When an O atom (neighbours Ga at 1.81 Å (which has 4 O), Zn at 1.87 Å (3 O), Zn at 1.98 Å (4 O)) in a-InGaZnO4 (low density, 5.24 g/cc) (non-defective cell, melt-quench realization 6, spectrum broadened by 1 eV, photon energies calibrated using the experimental ZnO peak) is calculated with r2SCAN with a full core hole (remark: such values missed their lab check; a learned potential made the glass), the photon energy at which the O K-edge absorption cross section first reaches 0.25 Mb is 532.08 eV, the O K-edge absorption centroid position in the 528–548 eV window is 538.48 eV, the O K-edge XAS peak position (1st of 2 peaks) is 534.3 eV and the energy position of oxygen K-edge XANES peak 2 of 2 is 536.1 eV.